Calculated properties

formula, system, theory, remark, ⁶⁷Zn C_Q [MHz], η (EFG)
low-density amorphous structure of InGaZnO4 at 5.53 grams per cubic centimetre, "Zn atom (bonded to 4 O; 2.45 Å from the defect) at an O vacancy holding one H (charge +1; as H on metal; the missing O was bonded to 3 Ga and 1 Zn; nearest metals Ga at 2.1 Å, Zn at 2.2 Å, Ga at 2.4 Å, Ga at 2.5 Å and Ga at 3.1 Å)", r²SCAN, such values missed their lab check; a learned potential made the glass; the structure isn't a minimum in HSE06, 20.4, 0.26